First-principles data

Within r2SCAN+D3(BJ)-ATM, the neutral S vacancy (V_S) (next to 5 Ba and 1 Sn) in Ba₃S₄Sn (Pmm2) (vs. pure elements, 32 atoms/cell) (remark: doubtful: it includes the strain energy of another functional's geometry) is found to have a defect formation energy of 4.14 eV.
Within DFT-LDA, an Ag₂I₄Te(100) slab (I4/m) (16.0 Å thick film) (remark: doubtful: it includes the strain energy of another functional's geometry) is found to have a specific surface energy of 0.29 J m⁻².
The neutral H interstitial (Hᵢ) in C₃OZr₄ (Cmmm) (vs. pure elements, 32 atoms/cell) was studied in HSE06 hybrid DFT (remark: doubtful: it includes the strain energy of another functional's geometry), where its defect formation energy equals 1.09 eV.
Within r2SCAN meta-GGA, Al₂Ba₂CaP₄ (C2/m) (remark: doubtful) is found to have a hole eff. mass (directional harmonic avg.) of 0.791 mₑ.
Within rev-vdW-DF2, an AgBa₄In(101) slab (P4/mmm) (7.9 Å thick film) is found to have a work function Φ of 2.39 eV.
Si at the P position (Si_P) (next to 1 P) in Ba₅P₄ (Cmce) (on 1 of 16 sublattice sites) was studied in HSE06 hybrid DFT, where its calculated energy gap between occupied and unoccupied states equals 0.706 eV, its total spin magnetic moment of the cell equals 1 μB and its maximum local spin moment equals 0.145 μB.
BaLaP₂Pd₂ (P3̄m1) was studied in TM, where its DOS within ~0.2 eV of EF equals 0.260 states/eV per atom.
FeNi2 (I41/amd) was studied in r2SCAN meta-GGA, where its volume per atom equals 11.0 Å³ per atom.
The neutral F vacancy (V_F) (site 1 of 3) in a sheet of F₈Ge₂Sn (33-atom simulation cell) was studied in DFT-LDA (remark: doubtful), where its ionisation energy equals 6.21 eV.
Within r2SCAN meta-GGA, Ag at the Zn position (Ag_Zn) in O₄WZn (P2/c) (on 1 of 4 sublattice sites) is found to have a total spin magnetic moment of the cell of 1 μB and a maximum local spin moment of 0.492 μB.
As at the Se position (As_Se) in a sheet of Bi₂S₂Se (on 1 of 7 sublattice sites) was studied in DFT (PBEsol), where its work function Φ equals 6.20 eV.
Li at the Co position (Li_Co) in full-Heusler Co₂MnSn (dopant: Li, 25%) was studied in DFT (PBEsol), where its length of lattice vector a equals 5.932 Å, its mean dopant–neighbour distance over the 8 closest atoms equals 2.578 Å and its relative change in volume per atom equals 1.602 %.